At the TM level, Pd2RhAl3 (P-3m1) shows a volume of 13.8 Å³ per atom.